Q: What does PBE0-D3(BJ)//ωB97X-D3(BJ) give for HfI<sub>4</sub> + Si<sub>2</sub>Cl<sub>6</sub> → Hf(SiCl<sub>3</sub>)I<sub>3</sub> + SiCl<sub>3</sub>I (silylation, gas phase) (remark: not checked against measurements; an atom bridges the metal and another atom in the product)?
A: The enthalpy of reaction at 298 K is 105.7 kJ/mol.

Task: estimate the PBE0-D3(BJ)//ωB97X-D3(BJ) result for the protonolysis reaction TaFI<sub>4</sub>(g) + HF(g) → TaF<sub>2</sub>I<sub>3</sub>(g) + HI(g) (remark: the same calculation in ωB97M-V missed its lab check on transition metals' reaction enthalpies).
Answer: enthalpy of reaction at 298 K -45.3 kJ/mol

Q: What does r2SCAN-D4//ωB97X-D3(BJ) give for the ligand-exchange pathway from CoCl<sub>2</sub> + AlI<sub>3</sub> to CoClI + AlClI<sub>2</sub> in the gas phase (remark: not checked against measurements)?
A: The enthalpy of reaction at 298 K is -28.2 kJ/mol.

Task: estimate the ωB97M-V//ωB97X-D3(BJ) result for the gas-phase abstraction Rh(EtCp)(cod) + CH3 → Rh(cyclo[CH2CH2CHCHCH2CHCHCH])(EtCp) + CH4 (cod: 1,5-cyclooctadiene) (remark: this method missed its lab check on transition metals' reaction enthalpies).
Answer: enthalpy of reaction at 298 K -69.5 kJ/mol, Gibbs free energy of the products relative to the reactants at 100 °C and 1 bar -71.1 kJ/mol, Gibbs free energy of the products relative to the reactants at 200 °C and 1 bar -71.4 kJ/mol, Gibbs free energy of the products relative to the reactants at 300 °C and 1 bar -71.7 kJ/mol and Gibbs free energy of the products relative to the reactants at 400 °C and 1 bar -71.9 kJ/mol

Q: What does ωB97M-V//ωB97X-D3(BJ) give for the ligand-exchange pathway from ScHBr<sub>2</sub> + AlH<sub>3</sub> to ScH<sub>2</sub>Br + AlH<sub>2</sub>Br in the gas phase (remark: not checked against measurements)?
A: The enthalpy of reaction at 298 K is 61.5 kJ/mol, the Gibbs free energy of the products relative to the reactants at 100 °C and 1 bar is 56.3 kJ/mol, the Gibbs free energy of the products relative to the reactants at 200 °C and 1 bar is 54.4 kJ/mol, the Gibbs free energy of the products relative to the reactants at 300 °C and 1 bar is 52.4 kJ/mol and the Gibbs free energy of the products relative to the reactants at 400 °C and 1 bar is 50.3 kJ/mol.

Task: estimate the PBE0-D3(BJ)//ωB97X-D3(BJ) result for the gas-phase protolysis WCl6 + CH3SH → W(CH3S)Cl5 + HCl (remark: the same calculation in ωB97M-V missed its lab check on transition metals' reaction enthalpies).
Answer: enthalpy of reaction at 298 K -1.6 kJ/mol

Task: estimate the CCSD(T)//ωB97X-D3(BJ) result for the protonolysis reaction AlH<sub>2</sub>Cl(g) + H<sub>2</sub>(g) → AlH<sub>3</sub>(g) + HCl(g).
Answer: enthalpy of reaction at 298 K 151.7 kJ/mol

Q: What does ωB97M-V//ωB97X-D3(BJ) give for the protolysis reaction RhCl3(g) + HN(CH3)2(g) → Rh(N(CH3)2)Cl2(g) + HCl(g) (remark: this method missed its lab check on transition metals' reaction enthalpies; a ground state's spin is unsure)?
A: The enthalpy of reaction at 298 K is -45.6 kJ/mol, the Gibbs free energy of the products relative to the reactants at 100 °C and 1 bar is -44.6 kJ/mol, the Gibbs free energy of the products relative to the reactants at 200 °C and 1 bar is -44.0 kJ/mol, the Gibbs free energy of the products relative to the reactants at 300 °C and 1 bar is -43.6 kJ/mol and the Gibbs free energy of the products relative to the reactants at 400 °C and 1 bar is -43.3 kJ/mol.

Q: What does r2SCAN-D4//ωB97X-D3(BJ) give for the gas-phase oxidative addition NbHCp2 + N2H4 → NbH(NH2)2Cp2 (remark: the same calculation in ωB97M-V missed its lab check on transition metals' reaction enthalpies)?
A: The enthalpy of reaction at 298 K is -212.0 kJ/mol.

Q: What does CCSD(T)//ωB97X-D3(BJ) give for the ligand-exchange pathway from Al(CH<sub>3</sub>)<sub>2</sub>Cl + SiF<sub>4</sub> to Al(CH<sub>3</sub>)ClF + SiF<sub>3</sub>CH<sub>3</sub> in the gas phase (remark: not checked against measurements)?
A: The enthalpy of reaction at 298 K is -53.6 kJ/mol.

Q: What does PBE0-D3(BJ)//ωB97X-D3(BJ) give for the bimolecular gas-phase abstraction step SiCl<sub>3</sub> + HfF<sub>4</sub> → SiCl<sub>3</sub>F + HfF<sub>3</sub> (remark: the same calculation in ωB97M-V missed its lab check on transition metals' reaction enthalpies; strong spin-orbit coupling is left out)?
A: The enthalpy of reaction at 298 K is 25.2 kJ/mol.

Q: What does r2SCAN-D4//ωB97X-D3(BJ) give for the gas-phase protolysis Sc(MeCp)3 + CH3OH → Sc(CH3O)(MeCp)2 + MeCpH (MeCpH: 1-methylcyclopentadiene) (remark: the same calculation in ωB97M-V missed its lab check on transition metals' reaction enthalpies)?
A: The enthalpy of reaction at 298 K is -55.2 kJ/mol.